First-principles data

rhombohedral Ca4As2HBr in #160 (R3m order with 20% unlike pairs) was studied in PET-OMat-S (machine-learned potential), where its energy relative to the R-3m order with 40% unlike pairs equals 116.9 meV/atom.